DFT results

At the r2SCAN meta-GGA level, a neutral oxygen vacancy defect (VO) in Ba4SrHf5O15 (space group R-3m) (O-rich) shows a defect formation enthalpy ΔHf of 7.01 eV.